Computed values

Calculations on N,N'-dimethylacetamidine adsorbed on α-cristobalite SiO2(101) with 4.9 single silanols per nm² (coverage 0.61 per nm², intact) with RPBE-D3//r2SCAN+rVV10 (remark: the same calculation in r2SCAN+rVV10 missed its lab check; at best metastable, as a reacted form is lower in r2SCAN+rVV10) yield an adsorption energy E_ads (negative = exothermic) of -1.15 eV.
With ωB97M-V//r2SCAN+rVV10, we obtain for the etch step *In + *OH + HF(g) → *In-F + H2O(g) (HF turning OH into H2O, with its F going to In) on OH-covered amorphous InGaZnO4 (6.9 nm⁻²) (periodic surface cell, 1.16 nm² in area) (remark: not checked against measurements; one patch of a glass that a learned potential made; the surface is metastable, as it has a lower form) an E_ads before reaction (negative = bound) of -0.83 eV, a net reaction energy including product desorption, relative to the separated reactants of -0.44 eV, a ΔE_rxn (separated reactants → adsorbed products, before desorption) of -1.03 eV and an E_des(product) of 0.59 eV.
Calculations on a Ga atom (with a share of the trapped electrons; neighbours O at 1.87, 1.98 and 1.99 Å; nearest metal Ga at 2.53 Å; 1.4 Å from the defect) at an O vacancy (charge 0; the missing O was bonded to 3 Ga; nearest metals Ga at 1.4 Å, Ga at 1.6 Å, Ga at 3.3 Å, Zn at 3.3 Å and Zn at 3.3 Å) in a-InGaZnO (In:Ga:Zn = 1:3:2) with r2SCAN (remark: not checked against measurements; a learned potential made the glass; with the core hole its sign may differ) yield an initial-state Ga 1s core-level binding energy shift relative to the Ga average in the defect-free film of 0.13 eV and a ΔE_B(Ga 1s, initial state) with respect to the same site in the defect-free cell of -0.20 eV.
Calculations on a freestanding NW (wire axis ∥ [111], D = 0.98 nm) of CoSi (cobalt monosilicide) in P213 (54 atoms per unit cell, composition Co27Si27, T = 300 K, transport along the wire axis) with r2SCAN (remark: not checked against measurements; partly reconstructed from the ideal cut; magnetic here, unlike the bulk, perhaps spuriously; the k-mesh may miscount a channel) yield a Sharvin conductance of 0.951 G₀, a G_ballistic/A of 0.0984 ×10¹⁵ S/m², a ballistic conductance per unit area normalised by its bulk value of 1.46, a CRTA conductivity divided by the bulk value at identical τ of 1.16 and a percentage of ballistic conductance carried by majority-spin electrons of 91 %.
With r2SCAN on r2SCAN+rVV10 geometries, we obtain for a surface Zr atom (bonded to 6 O, and to S of the adsorbate; 1.1 Å below the adsorbate-free surface's top heavy atom) beside intact adsorbed EtSH on pristine (-111) facet of m-ZrO2 (adsorbed at an areal density of 0.75/nm²) a ground-state q_Bader(Zr) of 2.62 e and a Zr Bader charge (core-hole state, incl. hole charge) of 2.63 e.
With ωB97M-V//PBE0-D3(BJ), we obtain for the gas-phase reaction HfF4(NHMe2) → HfF4 + HNMe2 (remark: not checked against measurements) a bond strength as the dissociation enthalpy at T = 298 K of 116.6 kJ mol⁻¹, a free energy change ΔG for the reaction at 298 K, 1 bar of 71 kJ mol⁻¹, a free energy change ΔG for the reaction at 500 K, 1 bar of 38 kJ mol⁻¹ and a free energy change ΔG for the reaction at 700 K, 1 bar of 6 kJ mol⁻¹.
Calculations on intralayer Ti interstitial in free-standing monolayer 1T-PtSe2 with r2SCAN+rVV10 (remark: such values missed their lab check) yield an E(+2/+1) - E_VBM of -0.61 eV, an E_CBM - E(+2/+1) of 2.19 eV, a CTL (+2/+1) w.r.t. vacuum of -6.56 eV, an E(+1/0) - E_VBM of 0.31 eV, an E_CBM - E(+1/0) of 1.26 eV and a CTL (+1/0) w.r.t. vacuum of -5.64 eV.
Calculations on the reaction AsH3(g) → AsH2* + H* (dissociative adsorption) at the two atoms of one dimer (bare Si and bare Si) on clean Si(001)-(2×1) with one Ge atom in the nearest equivalent top-layer site not bonded to the reaction site (slab model with a 2.36 nm² lateral cell) with transition-state theory on HSE06-D3(BJ)//r2SCAN+rVV10 (remark: r2SCAN+rVV10 missed its lab check on barriers) yield a log₁₀ of the rate of crossing the barrier from the gas, per free site, in s⁻¹, at p = 1 Torr and T = 1000 °C of 4.5, a log10 of the rate constant in s⁻¹ from the adsorbed state at 400 °C of 8.3, a log10 of the rate constant in s⁻¹ from the adsorbed state at 600 °C of 9.3, a log10 of the rate constant in s⁻¹ from the adsorbed state at 800 °C of 9.9 and a log10 of the rate constant in s⁻¹ from the adsorbed state at 1000 °C of 10.4.
With r2SCAN+rVV10, we obtain for a neutral S atom on Si's site in Cl-covered Si(001)-2×1 (2.36 nm² cell) (remark: the dopant has lost some of that site's bonds) a mean S–host bond length d_avg at a site in the second atomic layer of 2.32 Å.
Calculations on Br atom transfer from adsorbed AlH(CH3)2Br to the Al-terminated Al3Ta(110) surface, leaving AlH(CH3)2* with r2SCAN+rVV10//rev-vdW-DF2 (remark: the same calculation in rev-vdW-DF2 missed its lab check; the barrier may be too low, as DFT didn't follow the whole path) yield an activation energy from the adsorbed reactant of 0.40 eV.
Calculations on the gas-phase dissociative ionization e⁻ + RuCp(SiH3)(CO)2 → Ru(SiH3)(CO)2 + Cp⁺ + 2 e⁻ with B2GP-PLYP-D3(BJ)//ωB97X-D3(BJ) (remark: not checked against measurements) yield a thermochemical threshold at 0 K of 13.24 eV.
Calculations on a regular Si-Si bond near the interface of SiO2 on Si(001) (0.2 Å into the amorphous SiO2 from interface 2, total charge 0, reaction: Si-Si + NH3 → Si-NH2 + H-Si) with r2SCAN+rVV10 (remark: one path at one site in one model; the bonds that change differ from those named; not checked against measurements) yield an initial-state energy, E_IS, with the lone neutral site and NH3 in the gas phase as the energy zero of -0.43 eV, an apparent reaction barrier measured from the isolated neutral site and gaseous NH3 of 2.48 eV and an energy of the reaction-path end point relative to the neutral site and NH3 at infinite separation of 1.68 eV.